Computed values

Formula  Space group  Case  Theory  Remark  Result
GaAs(110), with one OH on each top Ga and one H on each top As  -  etch step *AsH + HF(g) → F (on 1 Ga) + *AsH-H (HF splitting its H-F bond), 1.35 nm² cell  HSE06-D3(BJ)//r2SCAN+rVV10  not checked against measurements; a higher saddle may lie on the way; the surface is metastable, as it has a lower form  activation barrier (from the adsorbed state) 1.76 eV; transition-state energy (relative to the separated reactants) 0.92 eV; reverse barrier 0.71 eV
amorphous Si3N4 with 4.3 NH2 and 4.3 NH per nm²  -  (1-ethyl-1,4-cyclohexadiene)(ethylbenzene)ruthenium adsorbed on a full inhibitor layer of acetylacetone (enol) (bound by Hacac + NH2* → C5H7O2* + NH3; 3.4 per nm²), 1.16 nm² cell, gas at 10 Pa  transition-state theory on rev-vdW-DF2//r2SCAN+rVV10  not checked against measurements; crowded by its periodic images; one patch of a glass that a learned potential made; the slab has a lower form; with estimated vibrations  log10 of the equilibrium fractional coverage by the intact molecule, ignoring reactions (250 °C) -8.1
wurtzite AlN with Mg on 8.33% of the cation sites and Si on 8.33% of the cation sites  -  (0001) film at -2% biaxial strain, one quasi-random Al40Mg4Si4N48 cell  r2SCAN+rVV10  this method missed its lab check  electromechanical coupling kt² 3.7 %
HCO_ad → CO_ad + H_ad on Al-terminated γ-TiAl (110)  -  -  harmonic transition-state theory on rev-vdW-DF2  this method missed its lab check on barriers  log10 of the forward rate constant in s⁻¹ (200 °C) 8.9; log10 of the forward rate constant in s⁻¹ (300 °C) 9.8; log10 of the forward rate constant in s⁻¹ (400 °C) 10.3; log10 of the backward rate constant in s⁻¹ (300 °C, per site at unit coverages) 7.0
transition state of the gas-phase protolysis Ir(MeCp)(cod) + CH3OH → Ir(CH3O)(cod) + MeCpH  -  singlet path; MeCpH: 1-methylcyclopentadiene, cod: 1,5-cyclooctadiene  ωB97X-D3(BJ)  -  Ir-C distance (breaking bond) 2.30 Å; Ir-C Mayer bond order (breaking bond) 0.75; H-O distance (breaking bond) 1.35 Å; H-O Mayer bond order (breaking bond) 0.27; Ir-O distance (forming bond) 2.04 Å; Ir-O Mayer bond order (forming bond) 0.46
Zn-Mo co-doped h-BN-like AlN (6.25% Zn, 2.08% Mo of cation sites), constrained to be planar  -  stress-free, one quasi-random Al44Zn3MoN48 cell  r2SCAN+rVV10  not checked against measurements  energy relative to the wurtzite phase 205.6 meV per formula unit
gas-phase dissociative ionization e⁻ + Hhfac → CF3C(OH)CHCO⁺ + CF3 + 2 e⁻  -  parent molecule: hexafluoroacetylacetone (enol)  PBE0-D3(BJ)//ωB97X-D3(BJ)  -  thermochemical threshold energy at 0 K 10.54 eV
amorphous ZrO2 on amorphous Al2O3  -  Al atom (bonded to 4 O at 1.78 to 1.92 Å; 2.1 Å from the defect's centre; 0.1 Å into the amorphous Al2O3 from the interface) at an O vacancy (charge +2; 0.6 Å into the amorphous ZrO2 from the interface) in a stack  HSE06 ΔSCF  atoms' shifts narrowly missed their lab check; one small model of the interface; includes a wider rearrangement of the stack; the frozen core made Al's shifts 12% off in test molecules  core-level Al 2p binding-energy shift (relative to the same atom without the defect) 0.88 eV
lanthanum nickel phosphide LaNiP  P63/mmc  r2SCAN structure  r2SCAN + Boltzmann transport with a constant mean free path  this method missed its lab check; the bands' parts of the mean Hall coefficient nearly cancel, so unequal scattering could change even its sign; so anisotropic that a polycrystal's value can lie far from the mean  ordinary weak-field Hall coefficient at 295 K (negative if electron-like) (field along a) 0.672 ×10⁻¹⁰ m³/C; ordinary weak-field Hall coefficient at 295 K (negative if electron-like) (field along c) 0.014 ×10⁻¹⁰ m³/C; ordinary weak-field Hall coefficient at 295 K (negative if electron-like) (averaged over directions) 0.453 ×10⁻¹⁰ m³/C
Mo3B2  P4/mbm  -  DFT-r2SCAN  not checked against measurements  electron-phonon coupling constant λ 0.679; transport electron-phonon coupling constant λ_tr (along a) 0.675; transport electron-phonon coupling constant λ_tr (along c) 0.706; logarithmic average phonon energy ω_log 26.5 meV
N2H4* → NH2NH* + H* on Mo(110) already carrying 2.7 × 10¹⁴ CH2CHCH2/cm²  -  1.12 nm² cell  harmonic transition-state theory on rev-vdW-DF2  this method missed its lab check on clean surfaces' barriers  log10 of the forward rate constant in s⁻¹ (200 °C) 9.5; log10 of the forward rate constant in s⁻¹ (300 °C) 10.1; log10 of the forward rate constant in s⁻¹ (400 °C) 10.6; log10 of the backward rate constant in s⁻¹ (300 °C, per site at unit coverages) -3.3
CuAu-ordered Ga0.5Al0.5As  P-4m2  gallium-site hafnium (Hf_Ga), an ordered alloy  DFT-HSE06  -  distance from the Hf atom to its nearest neighbour, As (charge +1) 2.59 Å; displacement of the Hf atom from the lattice site (charge +1) 0.03 Å; distance from the Hf atom to its nearest neighbour, As (charge 0) 2.58 Å; displacement of the Hf atom from the lattice site (charge 0) 0.05 Å
substoichiometric polar Pca2_1 Hf0.5Zr0.5O2 with uncompensated oxygen vacancies occupying 6.25% of the O sublattice  -  stress-free, one quasi-random Hf16Zr16O60 cell, single domain, axis 1 the long one and 3 along the polarization as counted from fluorite  DFT (LDA)  not checked against measurements  elastic constant C44 90 GPa; elastic constant C55 98 GPa; elastic constant C66 137 GPa
Si substituting for one Co atom at a depth of 0.2 Å in Al/Co-terminated CoAl(110)  -  -  r2SCAN+rVV10 on rescaled rev-vdW-DF2 geometries  the same calculation in rev-vdW-DF2 missed its lab check on pure metals; the slab may have a lower magnetic state  substitution energy (Si taken from solid Si, Co returned to ferromagnetic solid Co) 0.03 eV; segregation energy (from the like site 4.1 Å deep, negative if this site is favored) -2.19 eV
bulk cubic P-43m ZrO2  -  -  r2SCAN+rVV10  not checked against measurements  volume per cation 33.24 Å³; energy relative to the bulk monoclinic (P21/c) phase 88.4 meV per cation
Ta  Im-3m  Zr substituting for Ta at the (112) coherent twin boundary, after sliding sideways from the ideal structure  PBEsol on r2SCAN geometries  not checked against measurements  segregation energy (on the site nearest the fault plane, negative if bound) -0.115 eV
dissociative (e,2e) reaction of gas-phase TiI leading to I⁺ and atomic Ti  -  -  ωB97M-V//ωB97X-D3(BJ)  not checked against measurements; includes a large, rough spin-orbit shift; a ground state's spin is unsure  thermochemical threshold energy at 0 K 13.17 eV
gas-phase reaction IrHF4 → IrF3 + HF  -  -  ωB97M-V//PBE0-D3(BJ)  not checked against measurements; spin-orbit coupling is treated only roughly; a ground state's spin is unsure  activation enthalpy at 298 K (one step) 63.8 kJ/mol; Gibbs energy of activation at 298 K and 1 bar (one step) 62 kJ/mol; Gibbs energy of activation at 500 K and 1 bar (one step) 61 kJ/mol; Gibbs energy of activation at 700 K and 1 bar (one step) 60 kJ/mol
the reaction B2* → 2 B* on Al/Sc-terminated Al3Sc(111)  -  -  rev-vdW-DF2  the saddle has no imaginary mode on a rigid slab; the surface itself rearranges  B-B distance in the transition state (breaking bond) 2.81 Å; net Bader charge on the adsorbate in the transition state -3.90 e; zero-point correction to the forward barrier -0.05 eV
cluster of 4 Al atoms on Ru(0001)  -  unreacted with the surface  DFT-PBEsol  the same calculation in r2SCAN+rVV10 missed its lab check; a larger cell may hold a lower, longer shape  energy of the heaped or upright form less the flat-lying form 1.63 eV
near-interface Ga dangling bond with three N back-bonds at Al2O3/Al0.25Ga0.75N(0001)  -  0.8 Å into the Al0.25Ga0.75N from interface 1, the Ga face, (0001), of Al0.25Ga0.75N against Al2O3  DFT-HSE06  one site in one model; shallow levels aren't counted  stable charge with the Fermi level at the VBM of Al0.25Ga0.75N 1 e; stable charge with the Fermi level at the CBM of Al0.25Ga0.75N -1 e
gaseous TaCl2(OMe)  -  name: dichloro(methoxo)tantalum  r2SCAN-D4//ωB97X-D3(BJ)  not checked against measurements  vertical ionization energy 6.87 eV; adiabatic ionization energy 6.76 eV; vertical electron affinity 0.45 eV; adiabatic electron affinity 0.71 eV; anion vertical detachment energy 1.00 eV
the gas-phase ion-pair formation e⁻ + GeH2(OMe)2 → GeH2(OMe)⁻ + OCH3⁺ (rearranged) + e⁻  -  -  CCSD(T)//ωB97X-D3(BJ)  not checked against measurements  thermochemical threshold energy at 0 K 9.32 eV
bare copper(111)  -  HfI4 adsorbed on a full inhibitor layer of ethanol (bound by EtOH → C2H5O* + ½ H2; 4.7 per nm²), less one molecule per cell,, 1.48 nm² cell  rev-vdW-DF2//r2SCAN+rVV10  not checked against measurements; the inhibitors move aside, over an unknown barrier  molecular adsorption energy (negative if bound) -3.12 eV